(2×2) adatom and rest-atom reconstruction of bare Si(111), surface Si atom (bonded to 4 Si; 1.9 Å below the adsorbate-free surface's top heavy atom; one of 2 alike) beside reacted AlMe3 (split into C2H6Al (on Si) and CH3 (on Si)), adsorbed at an areal density of 0.65/nm² by r²SCAN+rVV10 (remark: the real surface's full reconstruction is left out; other products may be lower) => min. Si-Si bond distance 2.37 Å, largest bond length d(Si–Si) 2.41 Å